Simulation summary

Within ωB97M-V//ωB97X-D3(BJ), the dissociative attachment reaction e⁻ + Pd(O$_{2}$CH)$_{2}$(g) → Pd(O$_{2}$CH)⁻(g, rearranged) + O$_{2}$CH(g) (remark: not checked against measurements) is found to have a thermochemical threshold energy at 0 K of 1.77 eV.
Within CCSD(T)//ωB97X-D3(BJ), the gas-phase DEA reaction MoFCl$_{2}$ + e⁻ → MoCl$_{2}$ + F⁻ (remark: not checked against measurements) is found to have a thermochemical threshold energy at 0 K of 1.86 eV.
the gas-phase ion-pair formation e⁻ + PH2(NEt2) → PH(NEt2)⁺ + H⁻ + e⁻ was studied in PBE0-D3(BJ)//ωB97X-D3(BJ) (remark: not checked against measurements), where its thermochemical threshold energy at 0 K equals 8.96 eV.
Within PBE0-D3(BJ)//ωB97X-D3(BJ), the gas-phase dissociative electron attachment e⁻ + RhCp(CO)2 → Rh(CO)2⁻ + Cp (remark: not checked against measurements) is found to have a thermochemical threshold energy at 0 K of 1.68 eV.